r2SCAN predicts that Er2Fe14Co3 [P63/mmc] (remark: 4f moments left out) has a largest atomic moment of 2.92 μB, a magnetisation of 1.89 T, a size of the spin polarisation at Fermi level of 48 % and a lead of parallel spins over the best other order of 140 meV per magnetic atom.